Simulation summary

According to DFT-r2SCAN, YZn6Ga2 [P4/mmm, No. 123] has an a-axis lattice constant of 4.035 angstrom and a lattice parameter c of 8.991 angstrom. According to MACE-MPA-0 (machine-learned potential), AuAgIn [I4mm, No. 107] has a heat of formation of -0.12 eV atom⁻¹.